Formula; Space group; Case; Functional; Computed minimum vertical band gap [eV]
Ga3AlP3As; Cm, monoclinic; -; GLLB-SC; 2.234
InGaAl2P4(11-20); R3m, rhombohedral; d_slab = 3.9 Å; HSE06+D3(BJ); 2.913